Computed values

Crystal, Symmetry, Method, Result
Pd4Pt3Ag, "C2/m, no. 12", r2SCAN, DOS at the Fermi level 1.28 per eV per atom
SrAgF6, "R-3m, no. 166", r2SCAN, Ag local moment 0.47 μ_B; F local moment 0.08 μ_B
Ni2RhTe4, "Imma, no. 74", r2SCAN, unscreened free-carrier plasma energy ħω_p 3.12 eV; minimum unscreened plasma energy over polarizations 2.98 eV; lowest plasmon excitation energy 18.15 eV; Q_LSP (−ε′/ε″) at 633 nm 0.04; solar absorptance αs (opaque) 44 %; daylight transmittance of a 10 nm film 28 %
C8H24Br3N4O4Pd, "C2, no. 5", r²SCAN+rVV10, DOS at the Fermi level 0.009 per eV per atom
Ca2Ag3Au4, Fmmm, r2SCAN, σ_abs/V for a small spherical nanoparticle in water at λ = 400–700 nm 32 μm²/μm³; σ_abs/V for a small spherical nanoparticle in water at λ = 700–1350 nm 4.4 μm²/μm³
Fe3Ge2, "P-6m2, no. 187", r2SCAN, "intraband plasma frequency 4.50 eV; vF,rms 4.79 ×10⁵ m/s; resistivity–mean free path product (ρλ) 13.7 ×10⁻¹⁶ Ω m²; minimum unscreened plasma frequency 3.63 eV; maximum Drude plasma frequency 4.87 eV; resistivity × MFP along the best axis 12.1 ×10⁻¹⁶ Ω m²"
Ba3Sc2Ge4O14, "C2, no. 5", r2SCAN, effective hole mass parallel to b 16 m0; hole effective mass along the c axis 17 m0; hole effective mass along a* 40 m0
YZrGe, "P4/nmm, no. 129", r2SCAN, Y 4d contribution to N(EF) in states per eV per Y atom 0.74; Zr 4d contribution to N(EF) in states per eV per Zr atom 0.96; Ge 4s contribution to N(EF) in states per eV per Ge atom 0.007; Ge 4p contribution to N(EF) in states per eV per Ge atom 0.18
Rb3NbBr8, P63mc, r²SCAN+rVV10, NN Nb–Br separation 2.51 angstrom; NN Rb–Br separation 3.21 angstrom
Ba4SrIn2, "R-3m, no. 166", r2SCAN, volume per atom 45 Å3/atom
Sc3CuIn3Si2, "P-62m, no. 189", r2SCAN, unscreened free-carrier plasma energy ħω_p 3.42 eV; minimum unscreened plasma energy over polarizations 2.93 eV; lowest plasmon excitation energy 14.05 eV; solar absorptance αs (opaque) 45 %; daylight transmittance of a 10 nm film 21 %; width of the photon-energy range with hyperbolic dispersion 0.00 eV
Ba2AgAu2, "Immm, no. 71", r2SCAN, occupation n_5p per Ba atom 6.0; barycentre of the filled part of the Ba 5p band referenced to the Fermi energy -14.18 eV; occupation n_4d per Ag atom 9.9; barycentre of the filled part of the Ag 4d band referenced to the Fermi energy -4.64 eV; occupation n_5d per Au atom 9.8; barycentre of the filled part of the Au 5d band referenced to the Fermi energy -4.50 eV